First-principles data

adsorbate-free Ta (110) facet, O atom (bonded to 3 Ta of the surface) of reacted CO2 (split into CO (on Ta) and O (on Ta)), surface coverage 0.81 nm⁻² | r2SCAN+rVV10 (remark: other products may be lower) | smallest r(O–Ta) to a substrate atom: 2.04 angstrom | max. O-Ta bond length (adsorbate-substrate): 2.09 angstrom | perpendicular height above the outermost heavy atom of the adsorbate-free substrate: 1.2 angstrom